Relaxed structures from a DFT study of these cases:
- bulk wurtzite GaN; stress-free
- bulk cubic perovskite SrNbO3; stress-free
- a shorted capacitor of wurtzite GaN (0001) between SrO-ended SrNbO3(001) electrodes; 8 cation planes thick, cubic perovskite SrNbO3 strained to fit the film, abrupt single-domain model

They can include metastable forms, forms that only their symmetry keeps from distorting, and reference structures, such as a clean host or a free molecule. Many lattices were held, and may come from another functional. Learned potentials proposed many of the starting structures, and made any amorphous part.

A periodic stack of film and electrode (72 Ga, 72 N, 15 Nb, 50 O and 20 Sr atoms), relaxed in r2SCAN+rVV10 with its third lattice vector free:
229
Lattice="0 5.5101 0 -14.3157 2.7551 0 -5.2428 0.1962 36.9124" pbc="T T T"
Ga -9.535 5.576 0.036
Ga -7.976 2.83 0.062
Ga -1.621 2.826 0.111
N -4.777 2.764 1.941
N -12.744 5.513 1.943
N -14.324 2.765 1.968
N -11.141 2.757 1.954
N -7.959 2.784 2.015
N -1.604 2.783 2.042
N -9.565 5.534 1.999
N -6.381 5.514 1.975
N -3.188 5.516 1.973
Ga -4.784 0.931 2.542
Ga -12.73 3.682 2.549
Ga -1.602 0.923 2.572
Ga -9.567 3.69 2.574
Ga -6.352 3.687 2.573
Ga -3.214 3.691 2.586
Ga -14.308 6.446 2.58
Ga -11.164 6.438 2.565
Ga -7.961 6.444 2.572
N -4.785 0.933 4.54
N -12.738 3.687 4.54
N -11.155 6.441 4.549
N -1.603 0.929 4.555
N -9.563 3.687 4.555
N -6.37 3.686 4.556
N -3.201 3.687 4.564
N -14.324 6.443 4.558
N -7.966 6.442 4.555
Ga -14.327 2.771 5.148
Ga -11.153 2.766 5.145
Ga -7.967 2.771 5.141
Ga -1.604 2.768 5.143
Ga -12.739 5.519 5.15
Ga -9.559 5.526 5.143
Ga -6.372 5.525 5.143
Ga -3.199 5.526 5.148
Ga -4.788 2.762 5.152
N -14.331 2.773 7.132
N -11.152 2.771 7.128
N -7.97 2.773 7.126
N -4.788 2.769 7.137
N -1.606 2.772 7.131
N -12.742 5.525 7.134
N -9.561 5.528 7.128
N -6.377 5.527 7.131
N -3.198 5.527 7.134
Ga -4.788 0.934 7.733
Ga -1.607 0.936 7.728
Ga -12.74 3.688 7.728
Ga -9.561 3.691 7.723
Ga -6.381 3.689 7.724
Ga -3.198 3.69 7.727
Ga -14.333 6.446 7.727
Ga -11.151 6.446 7.727
Ga -7.97 6.447 7.722
N -4.783 0.939 9.719
N -1.602 0.939 9.716
N -12.735 3.693 9.71
N -9.556 3.694 9.706
N -6.376 3.693 9.707
N -3.193 3.694 9.715
N -14.33 6.451 9.716
N -11.147 6.452 9.71
N -7.966 6.452 9.707
Ga -14.323 2.78 10.31
Ga -11.144 2.779 10.31
Ga -7.966 2.778 10.308
Ga -4.786 2.78 10.307
Ga -1.603 2.776 10.31
Ga -12.735 5.53 10.302
Ga -9.555 5.531 10.3
Ga -6.379 5.529 10.3
Ga -3.19 5.53 10.311
N -14.328 2.783 12.299
N -11.15 2.783 12.295
N -7.969 2.782 12.294
N -4.791 2.782 12.296
N -15.924 5.531 12.301
N -12.737 5.53 12.282
N -9.56 5.53 12.277
N -6.383 5.527 12.28
N -3.196 5.529 12.301
Ga -4.8 0.938 12.868
Ga -15.921 3.693 12.891
Ga -12.736 3.703 12.901
Ga -9.56 3.704 12.895
Ga -6.382 3.701 12.898
Ga -3.2 3.692 12.891
Ga -14.321 6.449 12.871
Ga -11.145 6.449 12.877
Ga -7.972 6.447 12.875
N -4.808 0.936 14.839
N -14.323 6.448 14.842
N -11.149 6.451 14.841
N -7.978 6.451 14.837
N -15.931 3.691 14.9
N -12.748 3.709 14.902
N -9.566 3.713 14.892
N -6.38 3.707 14.898
N -3.202 3.69 14.9
Ga -11.151 2.75 15.448
Ga -7.978 2.751 15.442
Ga -14.329 2.743 15.456
Ga -4.803 2.739 15.457
Ga -15.889 5.548 15.457
Ga -3.245 5.547 15.457
Ga -12.73 5.582 15.517
Ga -9.563 5.581 15.519
Ga -6.401 5.578 15.513
N -14.315 2.739 17.487
N -4.816 2.73 17.493
N -11.155 2.75 17.471
N -7.976 2.753 17.457
N -15.906 5.531 17.48
N -3.227 5.528 17.478
N -12.742 5.591 17.463
N -9.562 5.579 17.477
N -6.391 5.586 17.457
Ga -15.919 3.67 17.737
Ga -9.565 3.727 17.702
Ga -6.398 3.747 17.7
Ga -3.216 3.668 17.746
Ga -12.73 3.752 17.7
Ga -4.875 0.898 18.502
Ga -14.261 6.429 18.5
Ga -11.142 6.419 18.468
Ga -7.98 6.438 18.461
Sr -12.282 2.297 21.246
Sr -9.492 5.282 21.228
Sr -6.84 2.301 21.264
O -12.536 4.742 21.448
Sr -15.261 5.238 21.43
Sr -3.848 5.231 21.441
O -3.519 2.621 21.47
O -15.631 2.676 21.497
O -9.558 2.815 21.463
O -6.864 4.757 21.461
O -5.382 1.158 23.082
O -10.951 6.472 23.1
O -13.745 6.734 23.104
O -8.161 6.545 23.214
Nb -12.459 5.161 23.294
Nb -6.715 5.156 23.322
Nb -15.324 2.444 23.378
Nb -9.593 2.447 23.351
Nb -3.833 2.429 23.353
O -5.124 3.936 23.444
O -11.116 3.728 23.645
O -14.082 3.987 23.571
O -16.541 6.38 23.593
O -16.947 3.618 23.661
O -8.138 3.782 23.732
O -9.686 2.175 25.376
Sr -6.72 2.43 25.414
O -4.073 2.381 25.423
Sr -12.484 2.457 25.418
Sr -9.638 5.155 25.382
O -6.545 5.333 25.386
O -12.496 5.398 25.385
O -15.15 7.803 25.423
Sr -3.889 5.146 25.474
Sr -15.306 5.169 25.489
O -8.213 3.852 27.106
O -11.017 3.806 27.233
O -16.68 3.856 27.229
O -13.834 3.735 27.341
O -16.846 6.625 27.329
O -8.084 1.113 27.382
Nb -15.322 2.409 27.446
Nb -9.586 2.423 27.406
Nb -12.457 5.176 27.446
Nb -6.738 5.16 27.442
O -5.409 3.662 27.501
Nb -18.189 5.143 27.452
O -5.2 0.902 27.598
O -13.956 6.482 27.581
O -11.023 6.563 27.556
O -15.442 2.52 29.411
O -9.453 2.577 29.36
O -12.443 5.009 29.383
O -17.941 5.13 29.402
O -6.984 5.054 29.378
Sr -12.466 2.422 29.554
Sr -6.801 2.403 29.558
Sr -15.319 5.147 29.617
Sr -9.592 5.165 29.582
Sr -18.118 7.901 29.574
O -5.315 1.034 31.117
O -5.297 3.784 31.142
O -11.023 6.564 31.139
O -13.873 6.547 31.199
O -11.003 3.803 31.325
O -8.177 1.008 31.38
O -13.882 3.788 31.404
O -16.739 6.511 31.403
O -16.766 3.759 31.543
Nb -9.615 2.392 31.649
O -8.13 3.744 31.569
Nb -18.22 5.145 31.564
Nb -12.447 5.171 31.574
Nb -6.712 5.154 31.599
Nb -15.311 2.381 31.67
O -9.833 2.344 33.431
O -18.411 5.238 33.377
O -6.398 5.216 33.373
O -12.316 5.337 33.368
O -15.198 2.274 33.464
Sr -12.527 2.29 34.274
Sr -6.733 2.506 34.258
Sr -15.802 4.99 34.329
Sr -9.928 4.933 34.409
Sr -18.256 7.689 34.365
N -17.95 3.836 36.198
N -11.6 3.855 36.186
N -8.411 3.879 36.19
N -5.284 3.876 36.218
N -16.422 6.604 36.182
N -6.842 1.201 36.329
N -14.779 3.929 36.286
N -10.044 6.577 36.26
N -13.219 6.693 36.327
Ga -10.006 2.908 36.833
Ga -5.29 0.226 36.897
Ga -16.349 2.932 36.867
Ga -18.009 5.668 36.851
Ga -11.655 5.698 36.892
Ga -8.399 5.73 36.891
